Calculations on the (11-21) surface of NbN (P-62m) with DFT (r2SCAN) yield a surface formation energy of 2.72 J/m². Calculations on Mg2ZnTe3 (Cc) (wavelength: 355, thickness: 2000, diameter: 80, bias: 5, gap: HSE06, bands: semilocal, hole mobility: 270) with AMSET (on r2SCAN's bands) (remark: with an input set by hand) yield an electron drift mobility in the photodiode of 273.7 cm²/Vs.